DFT results

Q: What does HSE06 give for Mg1 Te2 Zn1 (space group Pna21, #33)?
A: The calculated minimum direct band gap is 2.74 eV, the ρ is 4.56 g/cc and the ΔE vs. competing phases is 13 meV atom⁻¹.

Q: What does HSE06 give for Ag1 Au1 Se3 Si1 (space group P21/c, #14)?
A: The calculated minimum direct band gap is 2.03 eV.

Q: What does HSE06 give for Hg2As3P (space group P21)?
A: The calculated minimum direct band gap is 1.08 eV.

Task: estimate the HSE06 result for Ga2 P2 Sr1 (space group P63/mmc, #194).
Answer: calculated minimum direct band gap 1.16 eV

Q: What does HSE06 give for Cs2PbGe (space group P-42c)?
A: The calculated minimum direct band gap is 1.30 eV.

Task: estimate the HSE06 result for Cd2 Sb2 Sr1 (space group Pnma, #62).
Answer: calculated minimum direct band gap 1.02 eV

Q: What does r2SCAN give for As1 O5 Ta1 (space group P-1, #2)?
A: The calculated minimum direct band gap is 3.21 eV.

Task: estimate the HSE06 result for K1 Na1 Sb2 Se4 (space group P1, #1).
Answer: calculated minimum direct band gap 1.77 eV and calculated electronic band gap Eg with SOC included 1.63 eV

Q: What does HSE06 give for RaS (space group Fm-3m)?
A: The calculated minimum direct band gap is 3.34 eV.

Q: What does HSE06 give for Co1 Cu1 H1 O5 V1 (space group P212121, #19)?
A: The calculated minimum direct band gap is 2.78 eV.

Q: What does r2SCANh give for Au1 Ba1 Sb1 Sr1 (space group P4/nmm, #129)?
A: The calculated minimum direct band gap is 1.52 eV, the ρ is 6.86 g/cc and the ΔE vs. competing phases is 18 meV atom⁻¹.

Q: What does HSE06 give for AcTaO4 (space group P21/c)?
A: The calculated minimum direct band gap is 5.05 eV.

Q: What does HSE06 give for Mg1 Sb2 Se2 Te2 (space group R-3m, #166)?
A: The calculated minimum direct band gap is 0.76 eV.

Q: What does HSE06 give for chalcopyrite BeCN2 (space group I-42d) (no spin)?
A: The calculated minimum direct band gap is 5.18 eV and the ρ is 3.38 g/cc.

Task: estimate the HSE06 result for Cs2 Ga1 La1 Te4 (space group C2/m, #12).
Answer: calculated minimum direct band gap 1.81 eV

Task: estimate the HSE06 result for Rh2WO6 (space group P-31m).
Answer: calculated minimum direct band gap 1.37 eV

Q: What does HSE06 give for Sn2As3P (space group Cm)?
A: The calculated minimum direct band gap is 1.80 eV and the ρ is 4.92 g/cc.

Q: What does HSE06 give for DyInI3Br (space group P21/c) (remark: 4f levels left out)?
A: The calculated minimum direct band gap is 3.16 eV and the calculated electronic band gap Eg with SOC included is 2.94 eV.

Task: estimate the HSE06 result for Cu2 Ni1 O8 V2 (space group P21/c, #14).
Answer: calculated minimum direct band gap 3.34 eV

Task: estimate the HSE06 result for Ag3 P1 Te4 (space group Pmn21, #31).
Answer: calculated minimum direct band gap 0.64 eV and calculated electronic band gap Eg with SOC included 0.49 eV

Task: estimate the r2SCAN result for O8 Pt3 Zn2 (space group C2/m, #12).
Answer: calculated minimum direct band gap 1.64 eV

Task: estimate the HSE06 result for Cd2 S1 Se1 (space group I-42d, #122).
Answer: calculated minimum direct band gap 1.75 eV

Q: What does HSE06 give for Al1 Ga3 P4 (space group I-42m, #121)?
A: The calculated minimum direct band gap is 2.31 eV, the ρ is 3.66 g/cc and the ΔE vs. competing phases is 4 meV atom⁻¹.

Task: estimate the HSE06 result for hafnium titanate (HfTiO4) (space group P-1, #2).
Answer: calculated minimum direct band gap 5.06 eV and calculated electronic band gap Eg with SOC included 4.93 eV
As measured, HfTiO4 (orthorhombic, Pbcn) has an optical gap of 3.42 eV (film, as deposited, indirect allowed transition, XPS Hf:Ti 0.48:0.52, optical absorption).

Task: estimate the HSE06+D3 result for K2HgTiO4 (space group Pnma).
Answer: calculated minimum direct band gap 4.13 eV, calculated electronic band gap Eg with SOC included 3.78 eV, ρ 4.93 g/cc and ΔE vs. competing phases 136 meV atom⁻¹

Task: estimate the HSE06 result for Lu1 O6 Ta1 Ti1 (space group P21/c, #14).
Answer: calculated minimum direct band gap 5.27 eV, ρ 8.01 g/cc and ΔE vs. competing phases 3 meV atom⁻¹

Task: estimate the HSE06 result for F1 O4 Tm3 (space group C2/m, #12) (remark: 4f levels left out).
Answer: calculated minimum direct band gap 6.01 eV

Task: estimate the HSE06 result for delafossite CuCoO2.
Answer: calculated minimum direct band gap 3.25 eV

Task: estimate the HSE06 result for Si20C3 (space group Pm-3n).
Answer: calculated minimum direct band gap 0.42 eV

Q: What does HSE06 give for As1 Be1 P1 (space group P41212, #92)?
A: The calculated minimum direct band gap is 2.07 eV, the ρ is 3.56 g/cc and the ΔE vs. competing phases is 27 meV atom⁻¹.

Task: estimate the r2SCANh result for As3 Hg1 P1 Si2 Zn1 (space group Pc, #7).
Answer: calculated minimum direct band gap 1.51 eV, calculated electronic band gap Eg with SOC included 1.46 eV, ρ 5.47 g/cc and ΔE vs. competing phases 42 meV atom⁻¹

Task: estimate the r2SCAN+U result for Cu2 O11 Pa4 (space group C2221, #20).
Answer: calculated minimum direct band gap 2.37 eV